Sc2Ir3Al9 (space group C2/c), (010) surface by r2SCAN → workfunction 3.8 eV